At the r²SCAN with half a core hole level, an O atom (neighbours Ga at 1.84 Å (which has 4 O), In at 2.08 Å (5 O), In at 2.10 Å (5 O)) in amorphous In-Ga oxide (In:Ga = 1:1) (defect-free, quenched sample 3, 1 eV broadening, energy scale calibrated to ZnO's measured peak) (remark: not checked against measurements; a learned potential made the glass) shows an O K-edge absorption cross section at the 1st of 3 peaks of 0.75 Mb, a σ_peak (O K-edge, 2nd of 3 peaks) of 1.10 Mb and a σ_peak (O K-edge XAS, peak 3 of 3) of 0.43 Mb.
According to r²SCAN with half a core hole, an O atom (neighbours Ga at 1.83 Å (which has 4 O), In at 2.08 Å (5 O), Zn at 2.18 Å (4 O), In at 2.36 Å (6 O)) in amorphous InGaZnO4 of low density (5.24 g/cm³) (defect-free, quenched sample 3, 1 eV broadening, energy scale calibrated to ZnO's measured peak) (remark: not checked against measurements; a learned potential made the glass) has an O K-edge absorption cross section at the 1st of 3 peaks of 0.83 Mb, a σ_peak (O K-edge, 2nd of 3 peaks) of 1.08 Mb and a σ_peak (O K-edge XAS, peak 3 of 3) of 0.47 Mb.
According to LAK with a full core hole on r²SCAN geometries, an O atom (neighbours Zn at 1.94 Å (which has 4 O), Zn at 1.95 Å (4 O), Zn at 2.01 Å (4 O), Zn at 2.02 Å (3 O); 2.6 Å from the defect) at an O vacancy (charge 0; the missing O was bonded to 1 In and 3 Zn; nearest metals Zn at 1.5 Å, Zn at 1.7 Å, In at 1.9 Å, Zn at 2.5 Å and Zn at 3.6 Å) in In-Ga-Zn oxide (amorphous, 1:1:4 metal atomic ratio) (convolved with a 1 eV broadening function, energies calibrated on the observed peak of ZnO) (remark: not checked against measurements; a learned potential made the glass) has an O K-edge peak absorption cross section (single peak) of 1.08 Mb.
At the r²SCAN with half a core hole level, the mean spectrum of 8 random O atoms in amorphous oxide of In and Ga in the atomic ratio 3:1 (no defects, quench #4, broadening = 1 eV, energy calibrated to expt. ZnO peak) (remark: not checked against measurements; a learned potential made the glass) shows an O K-edge absorption cross section at the 1st of 2 peaks of 0.92 Mb and a σ_peak (O K-edge, 2nd of 2 peaks) of 0.89 Mb.
At the r²SCAN with a full core hole level, an O atom (neighbours Ga at 1.88 Å (which has 4 O), Zn at 2.01 Å (4 O), Zn at 2.02 Å (4 O), Ga at 2.10 Å (5 O)) in amorphous In-Ga-Zn oxide (In:Ga:Zn = 1:3:6) (defect-free, quenched sample 2, 1 eV broadening, energy scale calibrated to ZnO's measured peak) (remark: not checked against measurements; a learned potential made the glass) shows an O K-edge absorption cross section at the 1st of 2 peaks of 1.13 Mb and a σ_peak (O K-edge, 2nd of 2 peaks) of 0.97 Mb.
At the LAK with a full core hole on r²SCAN geometries level, an O atom (neighbours Zn at 2.01 Å (which has 4 O), Zn at 2.03 Å (4 O), In at 2.14 Å (5 O), In at 2.31 Å (4 O); 2.43 Å from the defect) at an O vacancy (charge 0; the missing O was bonded to 3 In and 1 Ga; nearest metals Ga at 1.6 Å, In at 1.9 Å, In at 2.4 Å, In at 2.4 Å and Ga at 3.5 Å) in amorphous In-Ga-Zn oxide (In:Ga:Zn = 2:1:2) (1 eV broadening, energy scale calibrated to ZnO's measured peak) (remark: not checked against measurements; a learned potential made the glass) shows an O K-edge absorption cross section at the 1st of 4 peaks of 0.99 Mb, a σ_peak (O K-edge, 2nd of 4 peaks) of 0.75 Mb, a σ_peak (O K-edge XAS, peak 3 of 4) of 0.73 Mb and a cross section at the 4th of 4 maxima in the O K-edge XANES of 0.54 Mb.
At the r²SCAN with a full core hole level, an O atom (neighbours Ga at 1.85 Å (which has 4 O), Ga at 1.87 Å (5 O), Ga at 1.90 Å (5 O)) in non-crystalline Ga2O3 (no defects, quench #4, broadening = 1 eV, energy calibrated to expt. ZnO peak) (remark: not checked against measurements; a learned potential made the glass) shows an O K-edge absorption cross section at the 1st of 2 peaks of 1.23 Mb and a σ_peak (O K-edge, 2nd of 2 peaks) of 0.81 Mb.
According to r²SCAN with a full core hole, an O atom (neighbours Ga at 1.89 Å (which has 4 O), Ga at 1.92 Å (5 O), In at 2.29 Å (5 O), In at 2.30 Å (6 O)) in amorphous In-Ga-Zn oxide (In:Ga:Zn = 4:2:3) (defect-free, quenched sample 1, 1 eV broadening, energy scale calibrated to ZnO's measured peak) (remark: not checked against measurements; a learned potential made the glass) has an O K-edge absorption cross section at the 1st of 3 peaks of 1.30 Mb, a σ_peak (O K-edge, 2nd of 3 peaks) of 0.81 Mb and a σ_peak (O K-edge XAS, peak 3 of 3) of 0.66 Mb.
According to LAK with a full core hole on r²SCAN geometries, an O atom (neighbours Ga at 1.86 Å (which has 4 O), In at 2.09 Å (5 O), In at 2.17 Å (6 O), In at 2.60 Å (6 O)) in In-Ga-Zn oxide (amorphous, 3:1:1 metal atomic ratio) (no defects, quench #3, broadening = 1 eV, energy calibrated to expt. ZnO peak) (remark: not checked against measurements; a learned potential made the glass) has an O K-edge absorption cross section at the 1st of 4 peaks of 0.79 Mb, a σ_peak (O K-edge, 2nd of 4 peaks) of 0.95 Mb, a σ_peak (O K-edge XAS, peak 3 of 4) of 0.56 Mb and a cross section at the 4th of 4 maxima in the O K-edge XANES of 0.33 Mb.
At the LAK with a full core hole on r²SCAN geometries level, an O atom (neighbours In at 2.06 Å (which has 5 O), In at 2.08 Å (6 O), In at 2.10 Å (6 O)) in In-Ga-Zn oxide (amorphous, 3:1:2 metal atomic ratio) (quench 4, defect-free, rearranged to lower energy, 1 eV broadening, energies calibrated to expt. ZnO peak) (remark: not checked against measurements; a learned potential made the glass) shows an O K-edge absorption cross section at the 1st of 3 peaks of 0.80 Mb, a σ_peak (O K-edge, 2nd of 3 peaks) of 0.92 Mb and a σ_peak (O K-edge XAS, peak 3 of 3) of 0.30 Mb.
According to r²SCAN with a full core hole, the mean spectrum of 8 random O atoms in In-Ga-Zn oxide (amorphous, 1:3:2 metal atomic ratio) (no defects, quench #1, broadening = 1 eV, energy calibrated to expt. ZnO peak) (remark: not checked against measurements; a learned potential made the glass) has an O K-edge absorption cross section at the 1st of 2 peaks of 1.05 Mb and a σ_peak (O K-edge, 2nd of 2 peaks) of 0.62 Mb.
According to LAK with a full core hole on r²SCAN geometries, an O atom (neighbours Zn at 1.88 Å (which has 4 O), Zn at 2.00 Å (5 O), In at 2.13 Å (7 O), Zn at 2.32 Å (5 O)) in In-Ga-Zn oxide (amorphous, 5:1:6 metal atomic ratio) (no defects, quench #1, broadening = 1 eV, energy calibrated to expt. ZnO peak) (remark: not checked against measurements; a learned potential made the glass) has an O K-edge absorption cross section at the 1st of 3 peaks of 0.94 Mb, a σ_peak (O K-edge, 2nd of 3 peaks) of 0.72 Mb and a σ_peak (O K-edge XAS, peak 3 of 3) of 0.52 Mb.
According to LAK with a full core hole on r²SCAN geometries, an O atom (neighbours Ga at 1.82 Å (which has 4 O), Zn at 1.90 Å (5 O), Zn at 2.03 Å (4 O), Zn at 2.22 Å (5 O)) in In-Ga-Zn oxide (amorphous, 1:1:2 metal atomic ratio) (no defects, quench #4, broadening = 1 eV, energy calibrated to expt. ZnO peak) (remark: not checked against measurements; a learned potential made the glass) has an O K-edge absorption cross section at the 1st of 3 peaks of 0.93 Mb, a σ_peak (O K-edge, 2nd of 3 peaks) of 0.92 Mb and a σ_peak (O K-edge XAS, peak 3 of 3) of 0.41 Mb.
At the LAK with a full core hole on r²SCAN geometries level, an O atom (neighbours Ga at 1.90 Å (which has 6 O), Zn at 2.02 Å (4 O), In at 2.12 Å (5 O), In at 2.29 Å (6 O)) in In-Ga-Zn oxide (amorphous, 2:1:1 metal atomic ratio) (no defects, quench #3, broadening = 1 eV, energy calibrated to expt. ZnO peak) (remark: not checked against measurements; a learned potential made the glass) shows an O K-edge absorption cross section at the 1st of 2 peaks of 1.19 Mb and a σ_peak (O K-edge, 2nd of 2 peaks) of 0.69 Mb.
According to r²SCAN with half a core hole, an O atom (neighbours Zn at 2.02 Å (which has 4 O), Zn at 2.06 Å (4 O), In at 2.20 Å (6 O)) in In-Ga-Zn oxide (amorphous, 5:1:3 metal atomic ratio) (no defects, quench #3, broadening = 1 eV, energy calibrated to expt. ZnO peak) (remark: not checked against measurements; a learned potential made the glass) has an O K-edge absorption cross section at the 1st of 4 peaks of 1.03 Mb, a σ_peak (O K-edge, 2nd of 4 peaks) of 0.88 Mb, a σ_peak (O K-edge XAS, peak 3 of 4) of 0.62 Mb and a cross section at the 4th of 4 maxima in the O K-edge XANES of 0.58 Mb.
At the r²SCAN with half a core hole level, an O atom (neighbours Zn at 1.98 Å (which has 4 O), Zn at 2.09 Å (4 O), In at 2.13 Å (5 O), In at 2.14 Å (5 O)) in amorphous oxide of In and Zn in the atomic ratio 1:3 (quench 3, defect-free, rearranged to lower energy, 1 eV broadening, energies calibrated to expt. ZnO peak) (remark: not checked against measurements; a learned potential made the glass) shows an O K-edge absorption cross section at the 1st of 3 peaks of 0.92 Mb, a σ_peak (O K-edge, 2nd of 3 peaks) of 1.18 Mb and a σ_peak (O K-edge XAS, peak 3 of 3) of 0.47 Mb.